Simulation summary

## ScInTe3 (space group Cmc21), at 600 K
r2SCAN+rVV10 results
phonon frequency below which 50% of the heat is carried for a grain size of 100 nm: 35 1/cm
phonon frequency below which 90% of the heat is carried for a grain size of 100 nm: 73 1/cm

## scandium oxide (space group R$\bar{3}$c), at T = 600 K
DFT-r2SCAN results
phonon frequency below which 50% of the heat is carried for a grain size of 100 nm: 128 1/cm
phonon frequency below which 90% of the heat is carried for a grain size of 100 nm: 327 1/cm

## KMnPO3F3 (space group P21/c), at 300 K
r2SCAN+U results
phonon frequency below which 50% of the heat is carried for a grain size of 100 nm: 55 1/cm
phonon frequency below which 90% of the heat is carried for a grain size of 100 nm: 336 1/cm

## CaMn2SnO6 (space group R3), at 300 K
r2SCAN+U results
phonon frequency below which 50% of the heat is carried for a grain size of 100 nm: 90 1/cm
phonon frequency below which 90% of the heat is carried for a grain size of 100 nm: 203 1/cm